Simulation summary

1. hydroxylated β-Ga₂O₃(010) (5.8 terminal + 5.8 bridging OH per nm²) with adsorbed SF₆, adsorbed without dissociation, 0.73/nm²: r2SCAN+rVV10 surface distortion energy 0.01 eV, E_def(adsorbate) 0.01 eV, interaction energy between the distorted adsorbate and distorted surface -0.42 eV, nonlocal vdW term of the adsorption energy -0.28 eV
2. reactant complex of the gas-phase protolysis Sc(Me-amd)3 + H2O2 → Sc(Me-amd)2(OOH) + HMe-amd, singlet; HMe-amd: N,N'-dimethylacetamidine, Me-amd: N,N'-dimethylacetamidinate: PBE0-D3(BJ)//ωB97X-D3(BJ) (remark: not checked against measurements) 298 K enthalpy referenced to the isolated reactants -55.4 kJ mol⁻¹
3. aqueous conversion of [Fe(C2H3O2)2(H2O)4] (octahedral, quintet, ligand bound by 2 carboxyl O) to [Fe(C2H3O2)2(H2O)2] (octahedral, quintet, ligand bound by 4 carboxyl O), balanced by liquid water; ligand, in any protonation state: acetate: r2SCAN-D4/SMD//B3LYP-D4 with no outer waters (remark: not checked against measurements) ΔG° at 25 °C 2.7 kJ mol⁻¹
4. hydroxylated α-Al₂O₃(0001) with a bridging OH density of 15.3 nm⁻², band of the Al-O stretch of OH bonded to two Al (2 modes per cell) at the reacting site after the step O-SiMe3* + ZnEt2 → O-ZnEt* + SiMe3Et (earlier: SiMe3(NMe2) binds at O-H and loses NMe2 as HNMe2), cell area 1.4 nm²: PBEsol (remark: not checked against measurements; another conformer than in r2SCAN+rVV10; the product may have lower forms; less sure, as it couples to atoms that were held) surface-normal component of the infrared intensity per cell 42 km/mol
5. zircon (ZrSiO₄), (La_Zr + P_Si) complex, ground-state configuration in each charge state: HSE06 (remark: not checked against measurements) formation energy change ΔE_form at the VBM for defect charge -2 and a -1.5% hydrostatic change in cell volume 481 meV, formation energy change ΔE_form at the VBM for defect charge -2 and a +1.5% hydrostatic change in cell volume -484 meV, ΔE_form (-2% biaxial strain, (001) plane, q = -2, EF at VBM) 704 meV, ΔE_form (+2% biaxial strain, (001) plane, q = -2, EF at VBM) -659 meV, strain-induced shift in formation energy for the lowest-energy defect orientation, uniaxial stress along [100], -1% strain, q = -2, EF = E_VBM 165 meV, strain-induced shift in formation energy for the lowest-energy defect orientation, uniaxial stress along [100], +1% strain, q = -2, EF = E_VBM -166 meV
6. gaseous MoCl4(OiPr), name: tetrachloro(isopropoxo)molybdenum: binary-encounter-Bethe (BEB) theory on G0W0 levels//ωB97X-D3(BJ) (remark: not checked against measurements) total electron-impact ionization cross section at 70 eV 28.8 Å², total electron-impact ionization cross section at 100 eV 27.9 Å², total electron-impact ionization cross section at 200 eV 21.9 Å², total electron-impact ionization cross section at 500 eV 12.7 Å², total electron-impact ionization cross section at 1000 eV 7.69 Å²
7. amorphous Ga-Zn oxide (Ga:Zn = 1:5), Ga atom (bonded to 5 O; to 4 O without the defect; 3.39 Å from the defect) at an O vacancy holding one H (charge +1; as H on metal; the missing O was bonded to 2 Ga and 1 Zn; nearest metals Ga at 1.7 Å, Zn at 2.0 Å, Ga at 2.9 Å, Zn at 3.1 Å and Ga at 3.4 Å): r2SCAN (remark: not checked against measurements; a learned potential made the glass; without the cell's charged background, about 0.2 eV higher per unit of positive charge; with the core hole its sign may differ) initial-state gallium 1s core-electron binding energy minus its mean value in the film without defects 0.23 eV, Ga 1s binding energy shift in the initial-state approximation, relative to the same atom without the defect 0.20 eV
8. gas-phase reaction of Mo(C₆H₆)(CO)₂ with H₂O giving the oxidative-addition product MoH(C₆H₆)(OH)(CO)₂: transition-state theory with Eckart tunneling on ωB97M-V//ωB97X-D3(BJ) (remark: this method missed its lab check on rates; may be far slower at low pressure) log10(k∞/cm³ molecule⁻¹ s⁻¹) at 100 °C -19.2, log10(k∞/cm³ molecule⁻¹ s⁻¹) at 200 °C -18.0, log10(k∞/cm³ molecule⁻¹ s⁻¹) at 300 °C -17.1, log10(k∞/cm³ molecule⁻¹ s⁻¹) at 400 °C -16.4
9. gas-phase abstraction Cu(P(CH3)3)(acac) + NH2 → Cu(P(CH2)(CH3)2)(acac) + NH3, acac: acetylacetonate: ωB97M-V//ωB97X-D3(BJ) (remark: this method missed its lab check on transition metals' reaction enthalpies) ΔH of reaction at 298 K -29.4 kJ mol⁻¹, ΔGr at 1 bar and 100 °C -27.3 kJ mol⁻¹, ΔGr at 1 bar and 200 °C -26.6 kJ mol⁻¹, ΔGr at 1 bar and 300 °C -25.8 kJ mol⁻¹, ΔGr at 1 bar and 400 °C -25.1 kJ mol⁻¹
10. Cu on Cu(111) by thermal ALD, Cu(P(CH₃)₃)(acac)/N₂H₄, doses: 10 Pa for 2 s then 100 Pa for 10 s, with 5 s purges, acac: acetylacetonate: a mean-field microkinetic model on optB88-vdW//rev-vdW-DF2 (worse than guessing on published processes) (remark: this model missed its lab check; the model has no sink for the precursor's carbon, so any that stays limits growth; unlimited, CVD-like growth from an endless supply of gas, with solid C favoured) net Cu gain per ALD cycle at a substrate temperature of 400 °C 140 atoms/nm²
11. amorphous SiO₂ surface with 4.1 OH groups per nm², band of the Si-O stretch of O bonded to Hf and Si (one mode per cell) at the reacting site before the step O-H* + O-Hf(OH)3* → (O)2Hf(OH)2* + H2O (earlier: HfCl4 binds at O-H and loses Cl as HCl, then H2O replaces the grafted group's Cl with OH, releasing HCl (three times)), cell area 1.5 nm²: r2SCAN+rVV10 (remark: not checked against measurements; one small patch, and a learned potential made the glass) surface-normal component of the infrared intensity per cell 250 km/mol
12. free-standing (001) slab of polar orthorhombic (Pca21) ZrO₂ with 6 cation layers, polar c axis, 27 Å² surface cell with 2 H₂O adsorbed per face and 1 H⁺ moved from the P+ face to the P− face: LDA on r2SCAN+rVV10 geometries (remark: not checked against measurements; rough, as the bare film leaves this phase) H₂O adsorption energy per cell relative to the bare film (negative = favorable) -7.679 eV